Computed values

Pd5Se8 [I-4m2, no. 119], neutral Pd-site vacancy (6-fold site), 26-site supercell
functional: rev-vdW-DF2
density of states within about 0.4 eV of the Fermi level: 0.504 states/eV per atom

HfZrCoSi2 [C2/m, no. 12]
functional: HSE06 hybrid DFT
remark: doubtful: it includes the strain energy of another functional's geometry
energy of formation: -0.8 eV/atom

Y2Pt4Al3Ge [P-4m2, no. 115]
functional: MS1
density of states within about 0.4 eV of the Fermi level: 0.430 states/eV per atom

Ru6NiCu2Al5 [P4mm, no. 99], Fe-on-Ru substitution (site 3 of 6), Fe doping level: 16.7%
functional: DFT-LDA
density of states within about 0.4 eV of the Fermi level: 0.940 states/eV per atom
spin polarisation near the Fermi level: -4.17 %
net spin moment of the cell: 0.436 μB
largest spin moment on one atom: 0.360 μB

YMnFeGe2 [I-4m2, no. 119], (100) slab, slab thickness = 7.8 Å
functional: r2SCAN meta-GGA
net moment: 1.2 μB/atom

rh-indium oxide, Li-on-In substitution, Li doping level: 6.25%
functional: HSE06 hybrid DFT
calculated widest gap near the Fermi level: 1.446 eV
calculated gap between filled and empty levels: 0.680 eV
net spin moment of the cell: 2 μB
largest spin moment on one atom: 0.574 μB
experimental value: undoped In2O3 (corundum (α), R-3c): optical gap 3.7 eV

MoNi3 [P63/mmc], (10-10) surface, 4.3 Å film
functional: BEEF-vdW
remark: doubtful: it includes the strain energy of another functional's geometry
surface energy: 2.3 J/m2

antimony phosphide [P-1, no. 2], ultrathin sheet, 1L nanosheet
functional: rVV10
remark: doubtful
work function: 4.5 eV

Ti2NbIn [Cmcm, no. 63], (001) slab, slab thickness = 4.7 Å
functional: r2SCAN meta-GGA
remark: doubtful: the cells may differ in a second way, such as a distortion that only some of them made, so their differences needn't come from the stated change
density of states within about 0.2 eV of the Fermi level: 1.154 states/eV per atom

RbAuS2 [P4/mbm, no. 127]
functional: r2SCAN meta-GGA
mean electron mass: 0.66 m_e

Sb4Se3 [R-3m, no. 166], neutral Se-site vacancy (3-fold site), 28-site supercell
functional: PBE0
remark: doubtful
calculated widest gap near the Fermi level: 0.713 eV
calculated gap between filled and empty levels: 0.713 eV

TiZn3 [P63/mmc, no. 194], (0001) slab, slab thickness = 10.7 Å
functional: DFT-LDA
remark: doubtful: it includes the strain energy of another functional's geometry
surface energy: 1.8 J/m2

Ba5P4 [Cmce], La substituting for Ba (14-fold site), 1 in 20
functional: GGA-PBEsol
substitution energy: 0.2 eV

NbMoSSe3 [Pmm2, no. 25], neutral antisite Mo on the Nb sublattice (next to 6 Se), 24-site supercell
functional: HISS
density of states within about 0.4 eV of the Fermi level: 0.282 states/eV per atom

alpha-titanium, Ga at a substitutional site, on 1 of 36 sublattice sites
functional: r2SCAN meta-GGA
substitution energy: -1.1 eV

MnCr2O8 [P-3, no. 147], ultrathin sheet, 2-layer stack
functional: HSE06 hybrid DFT
mean electron mass: 2.81 m_e

C14 Laves phase ScTc2 [P63/mmc], neutral Sc vacancy, 36-atom cell
functional: r2SCAN meta-GGA
density of states within about 0.4 eV of the Fermi level: 0.842 states/eV per atom

L12 VCo3, Ag-on-Co substitution, on 1 of 24 sublattice sites
functional: HSE06 hybrid DFT
density of states within about 0.4 eV of the Fermi level: 0.389 states/eV per atom

lead(II) oxide [P63mc, no. 186], Sb-on-Pb substitution (site 2 of 2), on 1 of 16 sublattice sites
functional: rVV10
substitution energy: 0.6 eV

calcium peroxide [C2/c, no. 15], (010) slab, slab thickness = 5.3 Å
functional: GGA-PBEsol
surface energy: 1.4 J/m2

InGaSeTe [P63mc], Pb substituting for In, 1 in 8
functional: rVV10
remark: doubtful: the moment doesn't fit the electron count, so bands are partly filled on this k-mesh
net spin moment of the cell: 0.558 μB
largest spin moment on one atom: 0.078 μB

Ba2UCoO6 [Fm-3m, no. 225], Nb-on-U substitution, on 1 of 4 sublattice sites
functional: GGA-PBEsol
remark: doubtful
density of states within about 0.4 eV of the Fermi level: 0.449 states/eV per atom
spin polarisation near the Fermi level: -66.29 %

Ca2LaN2 [R-3m, no. 166]
functional: DFT-LDA
density of states within about 0.4 eV of the Fermi level: 0.241 states/eV per atom

OsSbTe [P21/c, no. 14], (110) slab, slab thickness = 8.9 Å
functional: DFT-LDA
remark: doubtful: it includes the strain energy of another functional's geometry
surface energy: 1.7 J/m2